First-principles data

r²SCAN gives the (211) surface of Pd3Pb (Pm-3m) a surface energy of 1.30 J/m². GW (G₀W₀@r²SCAN) gives tetragonal cesium lithium tungsten oxide (CsLiWO₄) (I-4, #82) (start: r²SCAN) a calculated energy gap of 7.40 eV. GGA-PBE gives tetragonal BaNi₂As₂(103) (I4/mmm, #139) (spin-unpolarized) a surface energy of 0.50 J/m². VASP (PBEsol with hybrid band edges) predicts that Zn-doped GaP (10^17.24 cm⁻³) grown at 650 °C with an anion share of 0.5 has a log10 hole carrier concentration (cm-3) of 17.20, a log₁₀ of the concentration of compensating charges in cm⁻³ of 13.5 and a supersaturation Δμ of -0.537 eV. r²SCAN+rVV10 predicts that monoclinic TlSi₂P₂ (C2/m, #12) has a ΔH_f of -0.12 eV per atom. r²SCAN gives cubic PoO₂ (Fm-3m, #225) a calculated energy gap of 1.93 eV. r²SCAN+rVV10 gives a (001) slab of tetragonal rubidium sodium oxide (RbNaO) (P4/nmm, #129) an ionization potential (same functional as the slab calculation) of 1.70 eV and a χ (same functional as the slab calculation) of -1.29 eV. r²SCAN gives orthorhombic zirconium nickel phosphide (ZrNiP) (Pnma, #62) a net magnetization of 0.00 μB/atom. GGA-PBE gives a (112) slab of tetragonal ThGa₂ intermetallic (P4/nmm, #129) a work function φ of 3.60 eV. r²SCAN+rVV10 gives triclinic NbSe₂Cl₂(001) (P-1, #2) a semilocal IP of 5.38 eV and a depth of the conduction band minimum below the vacuum level in semilocal DFT of 4.20 eV. DD-r²SCANH with spin-orbit coupling predicts that rhombohedral Be₄TeSe₃ (R3m, #160) has a calculated energy gap of 2.75 eV. HSE gives tetragonal cadmium beryllium fluoride (CdBeF₄) (I4₁/amd, #141) a calculated energy gap of 7.39 eV. VASP (PBE+U) predicts that Al₄Ga₂₉In₃N₃₆ containing mercury as an impurity has a classical barrier for hole capture of 0.377 eV and a radiative electron trapping coefficient of 0.267 10⁻¹³ cm³/s. PET-MAD predicts that a (111) slab of cubic SrRh₂ intermetallic (Fd-3m, #227) has an energy of the N₂ dissociation transition state, optimised and evaluated with a machine-learned interatomic potential of 1.09 eV, an E_ads(N₂, molecular) (MLIP energies and geometries) of -1.22 eV and a co-adsorption energy of neighbouring N₂ fragments from a machine-learning interatomic potential at its own optimised geometries of -0.39 eV. GGA-PBEsol predicts that rhombohedral sodium lanthanum sulfide (NaLaS₂) (R-3m, #166) has a crystal density of 3.78 g/cc. r²SCAN gives orthorhombic barium copper tin selenide (BaCu₂SnSe₄) (Ama2, #40) a net magnetization of 0.00 μB/atom. rev-vdW-DF2 gives monoclinic niobium telluride (NbTe₃) (P2₁/m, #11) a net magnetization of 0.00 μB/atom. r²SCAN predicts that Ge: germanium with 2 C and 1 N added, and 4 Ge removed, in charge state −1, structure 7f9fb6 has an energy relative to the starting structure of -0.64 eV. Our DFT code (PBEsol) predicts that GaN: GaN with 2 Mg added, and 2 Ga and 1 N removed, in charge state −1, structure dc93dd has an energy relative to the starting structure of -0.54 eV. r²SCAN+rVV10 predicts that orthorhombic Zr₂Ga₂SiTe (Cmcm, #63) has a mean atomic volume of 19.2 Å³/atom. GGA-PBEsol predicts that ⅓ CN + ⅓ F + ⅓ P on the C face of 3C-SiC(111) has a grafting energy of 0.554 eV per site. r²SCAN gives trigonal RePt₂Au₂ intermetallic (P-3m1, #164) a net magnetization of 0.00 μB/atom. r²SCAN+rVV10, against HSE06's band edges gives a hydrogen interstitial (Hᵢ) in tetragonal cesium palladium hydride (Cs₂PdH₄) (P4₂/mnm, #136) a min(E_T − E_V, E_C − E_T) for the deepest defect level of 2.00 eV, a donor level of interstitial hydrogen below the conduction-band minimum of 2.00 eV and an energy of the defect's acceptor level (E_VBM = 0) of 3.26 eV. r²SCAN gives TiW3 (Immm) a ΔH_f of -0.06 eV per atom.